Calculated properties

RPBE run on interstitial H at the Σ5 (210)[001] symmetric tilt grain boundary in fcc Cu, one H atom per 0.14 nm² of boundary, pulled along its normal at 0 K with the lateral lattice held, 30-site bicrystal 3.6 Å across at its narrowest with boundaries 12 Å apart (remark: not checked against measurements; usually a few % past an instability) finished: ideal tensile strength (ITS, max. normal stress) = 11.3 GPa